Simulation summary

Task: estimate the r²SCAN result for a Zn atom (bonded to 5 O; 3.24 Å from the defect) at interstitial H (charge -1; as a hydroxyl; nearest metals Ga at 2.4 Å, Ga at 2.5 Å, Ga at 2.7 Å, In at 2.8 Å and Ga at 2.9 Å) in non-crystalline InGaZnO<sub>4</sub> (remark: such values missed their lab check; a learned potential made the glass; it may ionize in a larger cell; metals trap two of the electrons, and in HSE06 such forms are almost never as stable as charge +1).
Answer: nuclear quadrupole coupling constant C_Q of ⁶⁷Zn 10.6 MHz and electric field gradient asymmetry parameter 0.20